Simulation summary

When Ir on Al's site in alpha-Al2O3 (R-3c) (charge +1, spin 1/2, about C3 symmetry, nucleus: O with 3 Al at 1.85 to 2.01 Å and 1 Ir at 1.97 Å, 1.97 Å from the atom with the most spin, mean of 3 alike) is calculated with r²SCAN on HSE06 geometries (remark: in a test radical the isotropic part was over 25% off the all-electron value), the Fermi contact hyperfine coupling a_iso of ¹⁷O is -9.88 MHz and the ¹⁷O dipolar hyperfine coupling T (A∥ = a_iso + 2T) is -10.2 MHz.
We ran r²SCAN on HSE06 geometries on the lanthanum-silicon pair (La_Hf–Si_Hf) in polar orthorhombic HfO2 (Pca2_1, #29) (charge 0, spin 1/2, about C1 symmetry, nucleus: O with 1 Si at 1.70 Å, 1 Hf at 2.23 Å and 1 La at 2.59 Å, 2.09 Å from the atom with the most spin) (remark: a lower, rearranged state exists; the electron may be partly the host's own; in a test radical the isotropic part was over 25% off the all-electron value) and found that its Fermi contact hyperfine coupling a_iso of ¹⁷O is -91.2 MHz and its ¹⁷O dipolar hyperfine coupling T (A∥ = a_iso + 2T) is -51.8 MHz.
When the hafnium-silicon pair (Hf_Zr–Si_Zr) in m-O2Zr (charge -1, spin 1/2, about C1 symmetry, nucleus: O with 1 Si at 1.67 Å and 2 Zr at 2.12 to 2.20 Å, 1.67 Å from the atom with the most spin) is calculated with r²SCAN on HSE06 geometries (remark: in a test radical the isotropic part was over 25% off the all-electron value), the Fermi contact hyperfine coupling a_iso of ¹⁷O is -52.1 MHz and the ¹⁷O dipolar hyperfine coupling T (A∥ = a_iso + 2T) is -9.36 MHz.
We ran r²SCAN on HSE06 geometries on the lanthanum-tungsten pair (La_Zr–W_Hf) in HfO4Zr (Pc, #7) (polar orthorhombic phase, Hf and Zr in alternate (001) planes, charge -1, spin 1, about C1 symmetry, nucleus: O with 1 W at 2.06 Å, 2 Zr at 2.14 to 2.25 Å and 1 Hf at 2.26 Å, 2.06 Å from the atom with the most spin) (remark: in a test radical the isotropic part was over 25% off the all-electron value) and found that its Fermi contact hyperfine coupling a_iso of ¹⁷O is -3.18 MHz and its ¹⁷O dipolar hyperfine coupling T (A∥ = a_iso + 2T) is 2.60 MHz.